DFT results

compound & case & theory & remark & C_Q (e²qQ/h) of ⁷¹Ga [MHz] \\
\hline
amorphous oxide with a metal composition of In:Ga:Zn = 2:1:1 & Ga atom (bonded to 4 O at 1.81 to 1.94 Å), melt-quench model no. 3, without defects & HSE06 on r2SCAN geometries & such values missed their lab check; a learned potential made the glass & 20.7 \\